Calculated properties

additional C atom in a-Ru80P20, single model cell, deepest site, distances to Ru of 2.00, 2.01, 2.02, 2.08, 2.10, 2.24 Å, excluding zero-point vibrations by RPBE on rescaled r2SCAN geometries (remark: not checked against measurements; a learned potential made the glass) => solution energy at the most stable site (per atom, from diamond) 0.46 eV
an extra C atom in amorphous Ta4N5, in one cell, at the most stable site, with nearby atoms Ta 2.11, Ta 2.18, Ta 2.22, Ta 2.24, Ta 2.26 Å away, without zero-point energy by r2SCAN (remark: not checked against measurements; a cell of the glass isn't fully settled; a most stable site has a host atom moved to another place, and a lower one may have been missed; a learned potential made the glass) => solution energy at the most stable site (per atom, from diamond) -0.57 eV
additional N atom in a-Ti37Al27C36, in one cell, at the most stable site, with nearby atoms Al 2.06, Ti 2.06, Ti 2.09, Ti 2.09, Ti 2.10, Ti 2.14 Å away, without zero-point energy by r2SCAN (remark: not checked against measurements; a most stable site has a host atom moved to another place, and a lower one may have been missed; a learned potential made the glass) => solution energy at the most stable site (per atom, from N2 gas) -2.09 eV
additional Cl atom in a-Ti35Si22N43, avg. over cells, w/o ZPE by PBEsol on rescaled r2SCAN geometries (remark: not checked against measurements; a site's energy may be too low, if the glass itself settled; a most stable site has a host atom moved to another place, and a lower one may have been missed; the glass itself settled at a site, which makes this unsure; a learned potential made the glass) => solution energy at the most stable site (per atom, from Cl2 gas) -1.70 eV
additional Br atom in a-Ta2N, avg. over cells, w/o ZPE by PBEsol on rescaled r2SCAN geometries (remark: not checked against measurements; a cell of the glass isn't fully settled; a most stable site has a host atom moved to another place, and a lower one may have been missed; a site's energy may be too low, if the glass itself settled; a learned potential made the glass) => solution energy at the most stable site (per atom, from Br2 gas) 0.00 eV
additional N atom in a-TaC, single cell, most stable site, neighbours Ta 2.08, 2.15, 2.16, 2.26, 2.39 Å, no ZPE by RPBE on rescaled r2SCAN geometries (remark: not checked against measurements; a cell of the glass isn't fully settled; a learned potential made the glass) => solution energy at the most stable site (per atom, from N2 gas) -0.88 eV
additional B atom in a-Ta4N5, in one cell, at the most stable site, with nearby atoms N 1.44, N 1.44, N 1.47, Ta 2.55, Ta 2.56, Ta 2.77, Ta 2.85, Ta 3.01 Å away, without zero-point energy by PBEsol on rescaled r2SCAN geometries (remark: not checked against measurements; a most stable site has a host atom moved to another place, and a lower one may have been missed; a learned potential made the glass) => solution energy at the most stable site (per atom, from α-rhombohedral B) -0.85 eV